Calculated properties

Q: What does HSE give for the Sn_In–Zn_In complex in bixbyite In2O3 [No. 206] (charge +1, spin 1/2, on the In site with 6 O at a mean 2.19 Å and the In site with 6 O at a mean 2.19 Å, about C1 symmetry, nucleus: In with 6 O at 2.15 to 2.19 Å, 2.17 Å from the atom with the most spin) (remark: a lower, rearranged state exists)?
A: The ¹¹⁵In nuclear quadrupole coupling constant is -105 MHz, the η is 0.17, the net unpaired spin inside the atomic Voronoi polyhedron is -0.009 electrons, the Ns↑ − Ns↓ in the atom's PAW sphere is -0.005 electrons, the p-projected spin magnetization within the atom's PAW sphere is -0.007 electrons and the d-projected spin magnetization within the atom's PAW sphere is -0.001 electrons.